Simulation summary

[r2SCAN meta-GGA] rhombohedral Sc₄Mg₃In (#166): field gradient Vzz (In) = -0.37 ×10²¹ V/m², field gradient's asymmetry (In) = 0.00, quadrupole coupling size (In) = 6.85 MHz, highest NQR line (In) = 1.14 MHz
[r2SCAN meta-GGA] orthorhombic SrLaIn₂ (#47): field gradient Vzz (Sr) = 1.83 ×10²¹ V/m², field gradient's asymmetry (Sr) = 0.90, quadrupole coupling size (Sr) = 13.5 MHz, highest NQR line (Sr) = 2.09 MHz, field gradient Vzz (La) = 6.91 ×10²¹ V/m², field gradient's asymmetry (La) = 0.96
[r2SCAN meta-GGA] trigonal Ta₄Ga₂CN (#164): field gradient Vzz (N) = -0.31 ×10²¹ V/m², field gradient's asymmetry (N) = 0.00, quadrupole coupling size (N) = 0.151 MHz, highest NQR line (N) = 0.113 MHz
[r2SCAN+rVV10] monoclinic BiInCl₆ (#5): field gradient Vzz (Bi) = 5.84 ×10²¹ V/m², field gradient's asymmetry (Bi) = 0.38, quadrupole coupling size (Bi) = 59.6 MHz, highest NQR line (Bi) = 9.82 MHz, field gradient Vzz (In) = -0.87 ×10²¹ V/m², field gradient's asymmetry (In) = 0.60